Calculated properties

- BeAlB (F-43m), free holes: HSE06 + spin-orbit coupling absolute Seebeck coefficient S(T = 900 K) at doping level N = 1e+18 cm⁻³ 16 μV/K, absolute Seebeck coefficient S(T = 900 K) at doping level N = 1e+19 cm⁻³ 68 μV/K, absolute Seebeck coefficient S(T = 900 K) at doping level N = 1e+20 cm⁻³ 222 μV/K, absolute Seebeck coefficient S(T = 900 K) at doping level N = 1e+21 cm⁻³ 92 μV/K
- hexagonal Ga2S3 (P61), holes: HSE06 + spin-orbit coupling absolute Seebeck coefficient S(T = 900 K) at doping level N = 1e+18 cm⁻³ 726 μV/K, absolute Seebeck coefficient S(T = 900 K) at doping level N = 1e+19 cm⁻³ 528 μV/K, absolute Seebeck coefficient S(T = 900 K) at doping level N = 1e+20 cm⁻³ 330 μV/K, absolute Seebeck coefficient S(T = 900 K) at doping level N = 1e+21 cm⁻³ 133 μV/K
- KCaBe2(BO3)2F (P-31c), free holes: HSE06 + spin-orbit coupling absolute Seebeck coefficient S(T = 900 K) at doping level N = 1e+18 cm⁻³ 844 μV/K, absolute Seebeck coefficient S(T = 900 K) at doping level N = 1e+19 cm⁻³ 645 μV/K, absolute Seebeck coefficient S(T = 900 K) at doping level N = 1e+20 cm⁻³ 447 μV/K, absolute Seebeck coefficient S(T = 900 K) at doping level N = 1e+21 cm⁻³ 249 μV/K
- triclinic RuP4, free holes: HSE06 + spin-orbit coupling absolute Seebeck coefficient S(T = 900 K) at doping level N = 1e+18 cm⁻³ 738 μV/K, absolute Seebeck coefficient S(T = 900 K) at doping level N = 1e+19 cm⁻³ 540 μV/K, absolute Seebeck coefficient S(T = 900 K) at doping level N = 1e+20 cm⁻³ 343 μV/K, absolute Seebeck coefficient S(T = 900 K) at doping level N = 1e+21 cm⁻³ 153 μV/K
- MgSeO4 (Pnma), free holes: r²SCAN + spin-orbit coupling absolute Seebeck coefficient S(T = 900 K) at doping level N = 1e+18 cm⁻³ 811 μV/K, absolute Seebeck coefficient S(T = 900 K) at doping level N = 1e+19 cm⁻³ 612 μV/K, absolute Seebeck coefficient S(T = 900 K) at doping level N = 1e+20 cm⁻³ 414 μV/K, absolute Seebeck coefficient S(T = 900 K) at doping level N = 1e+21 cm⁻³ 219 μV/K
- ZnPtF6 (R-3), electrons as charge carriers: r²SCAN + spin-orbit coupling absolute Seebeck coefficient S(T = 900 K) at doping level N = 1e+18 cm⁻³ -832 μV/K, absolute Seebeck coefficient S(T = 900 K) at doping level N = 1e+19 cm⁻³ -634 μV/K, absolute Seebeck coefficient S(T = 900 K) at doping level N = 1e+20 cm⁻³ -435 μV/K, absolute Seebeck coefficient S(T = 900 K) at doping level N = 1e+21 cm⁻³ -238 μV/K
- BaBe2Si2O7 (Pmn21), free holes: HSE06 + spin-orbit coupling (remark: The holes are so heavy that they may hop rather than move in bands, which the calculation assumes) absolute Seebeck coefficient S(T = 900 K) at doping level N = 1e+18 cm⁻³ 866 μV/K, absolute Seebeck coefficient S(T = 900 K) at doping level N = 1e+19 cm⁻³ 668 μV/K, absolute Seebeck coefficient S(T = 900 K) at doping level N = 1e+20 cm⁻³ 470 μV/K, absolute Seebeck coefficient S(T = 900 K) at doping level N = 1e+21 cm⁻³ 272 μV/K
- NaPdPS4 (I4/mcm), electrons as charge carriers: r²SCAN + spin-orbit coupling absolute Seebeck coefficient S(T = 900 K) at doping level N = 1e+18 cm⁻³ -692 μV/K, absolute Seebeck coefficient S(T = 900 K) at doping level N = 1e+19 cm⁻³ -496 μV/K, absolute Seebeck coefficient S(T = 900 K) at doping level N = 1e+20 cm⁻³ -300 μV/K, absolute Seebeck coefficient S(T = 900 K) at doping level N = 1e+21 cm⁻³ -119 μV/K